transition-state theory on ωB97M-V//r²SCAN+rVV10 gives the reaction Ru(tmm)(CO)3 → Ru(tmm)(CO)2* + CO (Ru(tmm)(CO)3 = tricarbonyl(trimethylenemethane)ruthenium) at a full inhibitor layer of 2,2,6,6-tetramethyl-3,5-heptanedione (enol) (bound by Hthd + OH* → C11H19O2* + H2O; 1.4 per nm²), less one molecule per cell, on amorphous SiO2 surface bearing 4.1 OH groups per nm² (1.45 nm² surface unit cell, gas-phase pressure of 10 Pa) (remark: not checked against measurements; from a constrained structure, not a true saddle; one patch of a glass that a learned potential made; the constraint may raise the top; the slab has a lower form; with estimated vibrations) a log10 of the site-normalized net reaction rate in s⁻¹ at 150 °C, with competing channels neglected of -18.4, a log10 of the site-normalized net reaction rate in s⁻¹ at 250 °C, with competing channels neglected of -15.2 and a log10 of the site-normalized net reaction rate in s⁻¹ at 350 °C, with competing channels neglected of -13.0.